Simulation summary

formula & symmetry & system & theory & mean atomic volume [Å³/atom] \\
\hline
CsSnClI2 & P4/mmm & at 1 GPa & MACE-MPA-0 (machine-learned potential) & 42.5 \\
In2NP & P3m1 & - & LDA & 19.9 \\